First-principles data

At the r2SCAN level, interstitial O at the asymmetric 35.4° grain boundary (1 -4 1)/(-11 -4 5) (Σ27) in fcc Ir (site ranked 3 of 123 from the most stable by a learned potential, 1.06 solute atoms per nm²) (remark: not checked against measurements; the solute changed the boundary's structure) shows an E_seg relative to the most stable site in bulk Ir (negative if bound) of -2.33 eV.